Calculated properties

According to GGA-PBEsol, neutral antisite scandium on the indium sublattice (Sc_In) (site 1 of 2) in ScInAlN3 (space group No. 156) (36 atoms/cell) has a mean radial displacement of the defect's first coordination shell (positive outward) of -0.056 angstrom and a maximum change in position of a host atom of 0.059 angstrom.
At the r²SCAN level, a neutral In-on-Ga antisite (next to 1 As and 3 P) in In4Ga2P3As3 (space group Pm) (24-atom cell) shows a mean radial displacement of the defect's first coordination shell (positive outward) of 0.122 angstrom and a maximum change in position of a host atom of 0.152 angstrom.
At the HSE level, neutral antisite hafnium on the titanium sublattice (Hf_Ti) (site 1 of 2) in HfTi2SiO8 (space group No. 35) (48 atoms/cell) shows a mean radial displacement of the defect's first coordination shell (positive outward) of 0.089 angstrom and a maximum change in position of a host atom of 0.098 angstrom.
At the HSE level, a neutral tellurium-site vacancy (V_Te) (site 2 of 6) in Cd3HgZn2Te6 (space group No. 1) (36 atoms/cell) shows a mean radial displacement of the defect's first coordination shell (positive outward) of -0.166 angstrom and a maximum change in position of a host atom of 2.087 angstrom.
According to r²SCAN, a neutral indium-site vacancy (V_In) (site 2 of 3) in Ag4CuIn3 (space group No. 156) (32 atoms/cell) has a mean radial displacement of the defect's first coordination shell (positive outward) of -0.001 angstrom.
At the r²SCAN level, neutral antisite potassium on the zirconium sublattice (K_Zr) in K2PbZrSe4 (space group No. 10) (32 atoms/cell) shows a mean radial displacement of the defect's first coordination shell (positive outward) of 0.411 angstrom and a maximum change in position of a host atom of 0.456 angstrom.
At the r2SCAN+D3(BJ) level, a neutral sulfur-site vacancy (V_S) (site 6 of 8) in Hf2ZrTiS8 (space group No. 156) (36 atoms/cell) shows a mean radial displacement of the defect's first coordination shell (positive outward) of 0.374 angstrom and a maximum change in position of a host atom of 0.394 angstrom.
According to r²SCAN, neutral antisite phosphorus on the magnesium sublattice (P_Mg) in MgAgP (space group No. 216) (24 atoms/cell) has a mean radial displacement of the defect's first coordination shell (positive outward) of -0.040 angstrom and a maximum change in position of a host atom of 0.040 angstrom.
At the r²SCAN level, a neutral fluorine-site vacancy (V_F) (site 1 of 3) in CsSnF3 (space group No. 62) (40 atoms/cell) shows a mean radial displacement of the defect's first coordination shell (positive outward) of -0.027 angstrom and a maximum change in position of a host atom of 0.117 angstrom.
According to r²SCAN, neutral antisite indium on the aluminum sublattice (In_Al) (site 2 of 2) in InGaAlP3 (space group No. 6) (24 atoms/cell) has a mean radial displacement of the defect's first coordination shell (positive outward) of 0.121 angstrom and a maximum change in position of a host atom of 0.138 angstrom.
At the r2SCAN+rVV10 level, a neutral copper-site vacancy (V_Cu) in Cu2MoSe4 (space group No. 121) (35 atoms/cell) shows a mean radial displacement of the defect's first coordination shell (positive outward) of -0.056 angstrom and a maximum change in position of a host atom of 0.073 angstrom.
At the r²SCAN level, a neutral aluminum-site vacancy (V_Al) in Ca2RhAl3 (space group No. 166) (24 atoms/cell) shows a mean radial displacement of the defect's first coordination shell (positive outward) of 0.070 angstrom and a maximum change in position of a host atom of 0.191 angstrom.
At the HSE level, a neutral oxygen-site vacancy (V_O) (site 2 of 14) in α-Y2Si2O7 (space group No. 2) (44 atoms/cell) shows a mean radial displacement of the defect's first coordination shell (positive outward) of -0.237 angstrom and a maximum change in position of a host atom of 0.238 angstrom.
At the r²SCAN level, a neutral zirconium-site vacancy (V_Zr) in ZrTaCo4 (space group No. 216) (24 atoms/cell) shows a mean radial displacement of the defect's first coordination shell (positive outward) of -0.103 angstrom and a maximum change in position of a host atom of 0.391 angstrom.
According to r²SCAN, a neutral O vacancy in FrAsTeO6 (space group P312) (27-atom cell) has a mean radial displacement of the defect's first coordination shell (positive outward) of 0.084 angstrom and a maximum change in position of a host atom of 0.484 angstrom.
At the r²SCAN level, a neutral rhodium-site vacancy (V_Rh) in Rh4Zn2SnSi (space group No. 123) (32 atoms/cell) shows a mean radial displacement of the defect's first coordination shell (positive outward) of -0.030 angstrom and a maximum change in position of a host atom of 0.195 angstrom.